DFT results

Calculations on Fe3RuCoNi2 (space group Amm2) with r2SCAN (remark: doubtful: the cell and its end members may not have kept one structure) yield an enthalpy of mixing ΔH_mix from the Fmm2 end members Fe4CoNi2 and Ru4CoNi2 of 2.484 meV/atom.

Calculations on intermetallic V2Ru (space group P-3m1, trigonal) with MACE-MPA-0 (machine-learned potential) yield a K0 of 246 GPa.